{"formula": "Pb2TiSnO6", "sg": "P4/mmm", "xc": "PBEsol", "formation energy per atom [eV/atom]": -1.92}
{"formula": "MgHgSi2As4", "sg": "Aem2", "xc": "r2SCAN", "remark": "doubtful: it includes the strain energy of another functional's geometry", "configurational energy (I-4 ordering taken as zero) [meV atom⁻¹]": 39.38}